Computed values

crystal  space group  system  functional  result
tetragonal AgIn3P2Se2  P-4m2  Pb substitutional on In (Pb_In) (next to 4 P), 1 in every 12 substituted  r2SCAN  lattice constant a 4.223 Å; lattice constant c 12.25 Å; mean distance from the doped site to its 4 nearest neighbours 2.710 Å; change in volume per atom 1.516 %
delafossite copper aluminum oxide  R-3m  Ge substitutional on Cu (Ge_Cu), 1 in every 7 substituted  PET-OMAD-S (machine-learned potential)  substitution energy 0.57 eV